At the r²SCAN level, an O atom (bonded to 1 In and 2 Ga; 3.07 Å from the defect) at an O vacancy holding two H (charge 0; as two H on metals; the missing O was bonded to 2 Ga and 1 Zn; nearest metals Ga at 1.7 Å, Ga at 1.9 Å, Zn at 2.0 Å, Zn at 3.8 Å and In at 3.9 Å) in amorphous InGaZnO4 (remark: not checked against measurements; a learned potential made the glass; with the core hole its sign may differ) shows an initial-state chemical shift of the O 1s binding energy from its mean in the defect-free film of 0.44 eV and a ΔEB(O 1s, initial state) with respect to the same site in the defect-free cell of 0.08 eV.